{"compound": "Hf6ZrSnO16", "space_group": "Amm2", "method": "PBEsol", "remark": "doubtful: the reference from which the result counts may be unsound", "energy of mixing from Hf3ZrO8 and Hf3SnO8 in the I-42m structure [meV/atom]": 3.597}